DFT results

Compound  System  Method  Remark  Shortest Si–Ru bond length between adsorbate and surface [Å]  Shortest H–Ru bond length between adsorbate and surface [Å]  Longest Si-H bond length in the adsorbate [Å]  d_Si–Si of the adsorbed species [Å]
Si2H6(ads) on F-precovered Ru(0001) with an F areal density of 11.8 × 10^14 cm⁻²  simulation cell of 1.02 nm² in the surface plane  rev-vdW-DF2  it may split as it lands  2.50  1.70  1.73  2.35